First-principles data

compound & system & method & remark & result \\
\hline
alpha-quartz SiO$_{2}$ & P–F complex ($\mathrm{P_{Si}}$–$\mathrm{F_{O}}$), charge 0, atom: O with 1 P at 1.60 Å and 1 Si at 1.61 Å, 1.5 Å from the defect & HSE06 ΔSCF on r2SCAN geometries & such values missed their lab check & O 1s core-level shift relative to the perfect crystal -0.12 eV \\
amorphous InGaZnO4 of low density (5.24 g/cm³) & Ga atom (with a share of the trapped electrons; neighbours O at 1.88, 1.89 and 1.90 Å; nearest metal Ga at 2.57 Å; 1.6 Å from the defect) at an O vacancy (charge 0; the missing O was bonded to 2 Ga and 2 Zn; nearest metals Ga at 1.5 Å, Ga at 1.6 Å, Zn at 2.5 Å, Zn at 3.3 Å and Zn at 3.6 Å) & r2SCAN & a learned potential made the glass & change in s-orbital occupation in the atomic sphere relative to the same atom in the defect-free structure 0.07 \\